formula & space group & theory & remark & net magnetic moment μ [μ_B/atom] \\
\hline
Mn5In2Al & I4/mmm & r²SCAN & doubtful: it relaxed to a cell whose proportions differ from the given one's by over 8% & 2.3 \\